Calculated properties

A Ga atom (neighbours O at 1.82, 1.83 and 1.85 Å; H at 1.63 Å; nearest metal Zn at 3.10 Å; 1.63 Å from the defect) at an O vacancy holding one H (charge +1; as H on metal; the missing O was bonded to 1 Ga and 2 Zn; nearest metals Zn at 2.1 Å, Ga at 2.2 Å, Zn at 2.5 Å, Zn at 3.3 Å and Ga at 3.8 Å) in low-density amorphous structure of InGaZnO₄ at 5.53 grams per cubic centimetre was studied in LAK on r²SCAN geometries (remark: such values missed their lab check; a learned potential made the glass; includes a lasting rearrangement of the glass), where its ⁷¹Ga quadrupole coupling C_Q (eQV_zz/h) equals 9.0 MHz and its asymmetry η_Q of the quadrupole coupling tensor equals 0.76.